Calculated properties

We ran rev-vdW-DF2 on an ordered monolayer of the phosphonic acid C12H24F3O3P (R-PO(OH)2 → RPO3H* + ½ H2, R = 12,12,12-trifluorododecyl) on bare (111)-oriented nickel surface (surface density 4.81 molecules per nm², 1 in each cell) (remark: this kind of calculation missed its lab check; such tilts were far too large) and found that its chain tilt angle from the surface normal is 21 deg.